Computed values

Formula  Symmetry  Theory  Bulk modulus [GPa]
HfCs2O3  Cmce, no. 64  r2SCAN+rVV10  31
CoNi2Ga4  I4/mmm  r2SCAN meta-GGA  150
MnFeVSb2P6O24  R3, no. 146  r2SCAN+U  73
WTaK2O6  Fm-3m, no. 225  r2SCAN meta-GGA  217